With DFT-r2SCAN, we obtain for Ba$_2$ZnGa$_4$Si$_3$ (space group P-4m2, No. 115) a real relative permittivity (n² − k²) at 633 nm of -0.39 and an ε″(633 nm) of 27.
With DFT-r2SCAN, we obtain for Y$_3$CrPd$_{12}$ (space group P4/mmm, No. 123) a net spin moment of 0.0 μB/atom.
Calculations on ordered CaSe$_{0.8}$S$_{0.2}$ (space group Immm, No. 71) with r²SCAN+rVV10 yield an electron effective mass of 0.41 m_0.
Calculations on Sc$_8$MnZn$_2$ (space group C2/m, No. 12) with DFT-r2SCAN yield a density of states at the Fermi level of 0.64 per eV per atom.
With r²SCAN+U, we obtain for K3Ra2UO6 (space group C2/m) a modulus of the U atomic spin moment with SO coupling of 0.85 μB and a total spin magnetic moment with spin-orbit coupling of 0.95 μB per formula unit.
Calculations on Nb$_6$InSb (space group Pm-3, No. 200) with DFT-r2SCAN yield an interband imaginary permittivity ε″ at 3 eV of 22 and an interband imaginary permittivity ε″ at 5 eV of 9.7.
With DFT-r2SCAN, we obtain for Tl3MnCr3Se8 (space group R-3m) a d$_{NN}$(Cr–Se) of 2.55 Å, a d$_{NN}$(Mn–Se) of 2.55 Å and a d$_{NN}$(Tl–Se) of 3.26 Å.
Calculations on BaNiSi$_3$ (space group I4mm, No. 107) with DFT-r2SCAN yield a formation enthalpy of -0.4 eV atom⁻¹.
With r²SCAN+U shifted to the HSE06 gap, we obtain for Cu$_3$Mn$_2$O$_8$ (space group P-1, No. 2) a static refractive index n(0) of 2.54, an ion-clamped dielectric constant of 6.45, a n at 589 nm of 2.84, an optical anisotropy Δn in the long-wavelength limit of 0.397, an optical anisotropy Δn (589 nm) of 0.564 and a photon energy at which the direct absorption coefficient reaches 1 μm⁻¹ of 2.66 eV.
Calculations on Ti2VB2 (space group Immm) with DFT-r2SCAN yield an average QTAIM charge of Ti of 1.31 e, an average QTAIM charge of V of 0.39 e and an average QTAIM charge of B of -1.50 e.
Calculations on BaCa$_2$Ag$_4$ (space group Immm, No. 71) with DFT-r2SCAN yield an interband imaginary permittivity ε″ at 3 eV of 3.2 and an interband imaginary permittivity ε″ at 5 eV of 3.5.
With DFT-r2SCAN, we obtain for CuAu$_8$Ga$_2$ (space group C2/m, No. 12) an interband imaginary permittivity ε″ at 3 eV of 9.7 and an interband imaginary permittivity ε″ at 5 eV of 5.4.
With DFT-r2SCAN, we obtain for cubic double perovskite CdO6Sr2W an average QTAIM charge of Sr of 1.68 e, an average QTAIM charge of Cd of 1.36 e, an average QTAIM charge of W of 3.15 e and an average QTAIM charge of O of -1.31 e.
Calculations on UEu2F8 (space group I4/mmm) with r²SCAN+U yield a computed band gap of the insulating spin channel of 7.77 eV.
Calculations on Ag2In2GeS6 (space group Cc) with DFT-r2SCAN yield an effective hole mass parallel to b of 1.1 m_0, a m$_h$ at 6° to [001] of 1.3 m_0 and a hole effective mass at 6° from the a* axis of 3.3 m_0.
Calculations on CsNa$_2$Cl$_3$ (space group Immm, No. 71) with r²SCAN+rVV10 yield an effective hole mass parallel to b of 1.4 m_0, a hole effective mass along the a axis of 3.4 m_0 and a hole effective mass along the c axis of 3.9 m_0.